Computed values

Mo1 Si4 W1 [Cmmm] by PBEsol (remark: doubtful) => density of states within about 0.2 eV of the Fermi level 0.088 states/eV per atom
As1 Sb1(11-20) [R3m], d_slab = 10.1 Å by r2SCAN => electron affinity 4.6 eV
CuPt-ordered InGaP2 [R3m] by PBEsol => calculated widest gap near the Fermi level 0.661 eV, calculated gap between filled and empty levels 0.661 eV; vs observed: band gap 1.85 eV (CuPt-ordered, 298 K, ordered alloy, smallest gap observed)
Al1 O3 Y1 [R32], neutral Y vacancy, 40-atom host supercell, chemical potentials taken from the elemental phases by PBE => defect formation energy 10.5 eV
Ta2Nb2P3N [C2] by PET-MAD-S 1.6 (machine-learned potential) => transverse speed of sound in a polycrystal 3.729 km/s, elastic Debye temperature 503.1 K
Ba1 Fe2 P2(101) [I4/mmm], d_slab = 14.5 Å by PET-OMat-S (machine-learned potential) => surface energy 1.2 J/m2
As1 Sb1 Se2 Te1 [R3m], nanosheet, number of layers: 3 by r2SCAN+D3(BJ) (remark: doubtful) => ionization energy 5.3 eV
GaTe [P-3m1], Si substituting for Ga, 1 in 18 by PBE => lattice constant a 4.093 Å, lattice constant c 7.172 Å, mean distance from the doped site to its 6 nearest neighbours 2.890 Å, change in volume per atom -0.421 %
MgZnGeSiN4 [P1] by LDA (remark: doubtful: the cell isn't fully relaxed) => energy of formation -1.0 eV/atom
Al2 Ga1 In2 Sb5(100) [Imm2], d_slab = 9.1 Å by PBE => electron affinity 3.9 eV
N2 Ti1 W1 [P-3m1], neutral N vacancy, 36-atom host supercell, chemical potentials taken from the elemental phases by PBE (remark: doubtful: it includes the strain energy of another functional's geometry) => defect formation energy 3.3 eV
orthorhombic NiGe by PBE (remark: doubtful: it includes the strain energy of another functional's geometry) => energy of formation -0.3 eV/atom
wurtzite BP(10-10), d_slab = 11.0 Å by LDA => electron affinity 4.7 eV
O1 Si1 Zr1 [P4/nmm], neutral Zr vacancy, 24-atom simulation cell by PBE => density of states within about 0.4 eV of the Fermi level 0.173 states/eV per atom
Ni5 Pt3 Si8 [Cm] by LDA => density of states within about 0.4 eV of the Fermi level 0.312 states/eV per atom
Al3 As5 Ga2 In1 P1 [Cm] by PBEsol => bulk modulus 70 GPa